According to r2SCAN+rVV10, cesium titanium sulfide (Cs₂TiS₃) [Cmcm, No. 63] has a bulk modulus B0 of 29 GPa.
At the r²SCAN level, WTcIr₂ intermetallic [Ama2, No. 40] shows a bulk modulus B0 of 361 GPa.
At the r²SCAN level, lanthanum rhenium hydride (La₂ReH₆) [Fm-3m, No. 225] shows a bulk modulus B0 of 77 GPa.
According to r²SCAN, orthorhombic barium metaniobate [C222₁, No. 20] has a bulk modulus B0 of 97 GPa.
At the r²SCAN level, In₂VO₄(AsO₄) [Pmmn, No. 59] shows a bulk modulus B0 of 85 GPa.
At the GGA-PBEsol level, NaSr₇O₇F [P2₁3, No. 198] shows a bulk modulus B0 of 81 GPa.
According to r²SCAN, Cs2SrTi2O6 [I4/mmm] has a bulk modulus B0 of 53 GPa.
At the r2SCAN+rVV10 level, iron tellurate [P4₂/mnm, No. 136] shows a bulk modulus B0 of 206 GPa.
At the r²SCAN level, NdBN₂ [R-3c, No. 167] shows a bulk modulus B0 of 157 GPa.
According to r²SCAN, nickel palladium silicide (NiPd₃Si₄) [Pmc2₁, No. 26] has a bulk modulus B0 of 168 GPa.
At the GGA-PBEsol level, iridium gallium germanide (Ir₄GaGe₃) [Pm, No. 6] shows a bulk modulus B0 of 185 GPa.
At the r²SCAN level, lithium nickel copper silicide (LiNiCuSi) [F-43m, No. 216] shows a bulk modulus B0 of 141 GPa.